Computed values

r²SCAN run on Nb2RhCo2 (P4/mbm), Ni substituting for Rh, 1 in 6 finished: cell parameter a = 6.809 Å, unit-cell parameter c = 2.978 Å, mean dopant–neighbour distance over the 14 closest atoms = 2.847 Å, volumetric strain based on volume per atom = -0.400 %
r²SCAN run on Hf3ZrCN3 (Pm-3m), Cl substituting for N, 1 in 12 finished: cell parameter a = 4.608 Å, mean dopant–neighbour distance over the 6 closest atoms = 2.522 Å, volumetric strain based on volume per atom = 3.172 %